{"formula": "SrHg2Cl6", "sg": "C2/m", "xc": "r2SCAN+rVV10", "layer exfoliation energy [meV/Å^2]": 13.9, "energy cost per atom of exfoliating a layer [meV per atom]": 46, "exfoliation energy from a more stable stacking [meV/Å^2]": 17.3, "single-layer ionisation potential [eV]": 7.66}
{"formula": "Rh₂MnGa (100)", "sg": "Fm3̄m", "case": "terminated by 2 Rh, with MnGa beneath and, on the other side, MnGa-terminated, with 2 Rh beneath", "xc": "DFT (r2SCAN)", "surface energy γ̄ (mean of top and bottom surfaces) [J/m2]": 2.36, "mean tensile surface stress τ (in-plane average) [N/m]": 1.2}
{"formula": "BN₀.₉₂₃P₀.₀₇₇", "sg": "F4̄3m", "case": "random substitutional alloy", "xc": "DFT (r2SCAN)", "E_form [eV/atom]": -1.07}
{"formula": "zincblende MgTe", "case": "Fe-on-Mg substitution (Fe_Mg)", "xc": "r2SCAN+rVV10 with HSE06 band edges", "spectral width of the emission at room temperature (e⁻ capture, initial q = +1) [eV]": 0.29}